formula	space group	system	method	remark	result
Mg4Ag5In	No. 123	-	r2SCAN	-	E_form -0.18 eV per atom
Ca2HgZnSe4	I-42m	neutral Zn vacancy	r2SCAN	-	total magnetic moment change ΔM upon vacancy formation 0.00 Bohr magnetons
LiSr2Ga7	No. 21	(011) face	r2SCAN	on (011), next to Li and Sr	ΔE‡_diss from H2(g) (r²SCAN) 0.401 eV; kinetic barrier to dissociation of surface-bound H2 with the r2SCAN meta-GGA 0.49 eV; H2 dissociation TS energy (r2SCAN) 0.40 eV
RbNa2Bi	No. 59	Cu_{i}	the study of a defect (r²SCAN+rVV10, against HSE06's band edges)	-	defect formation enthalpy at mid-gap EF under the growth conditions most favourable to the defect 0.88 eV; interstitial formation energy at mid-gap (elemental reference) 0.88 eV
UCo3	No. 166	-	r2SCAN	with spin-orbit coupling	formation energy with respect to competing phases 39 meV/atom
Nb6OsPd	No. 200	(210) face	r2SCAN	-	surface energy σ 2.68 J m⁻²
Sc5Bi4Se	I4/mmm	(001) surface	r²SCAN+rVV10	-	surface energy σ 0.58 J m⁻²
LaPdSb2	P4/nmm	neutral La vacancy	r2SCAN	-	total magnetic moment change ΔM upon vacancy formation 0.00 Bohr magnetons
Zr10In3Sb3	Fmm2	-	r2SCAN	-	E_form -0.61 eV per atom
Sc5MgGa3	No. 193	(10-11) face	r2SCAN	-	surface energy σ 1.31 J m⁻²
CaB2C6	No. 42	-	r2SCAN	-	average volume per atom 11.4 Å3/atom
Au3Al(NO2)4(NO3)16	No. 2	-	HSE06+D3	-	theoretical Eg (with SOC) 3.35 eV; ρ 2.86 g/cm³; formation energy with respect to competing phases 2 meV/atom
Ga16Al15BAs32	No. 121	-	r²SCANh	-	theoretical bandgap 1.96 eV
Tb2Pt9Ge3	No. 15	(31-1) face	r2SCAN	-	work function 4.33 eV
YRu2SiC	No. 63	(111) face	r²SCAN+rVV10	-	surface energy σ 2.36 J m⁻²
C6O2F4	No. 14	Se_{C}	the study of a defect in HSE06 (with r²SCAN+rVV10's lattice and size correction)	-	donor ionisation energy EC − ED calculated with HSE06 1.39 eV; distance of the deepest charge transition level from the closer band edge, calculated with HSE06 1.39 eV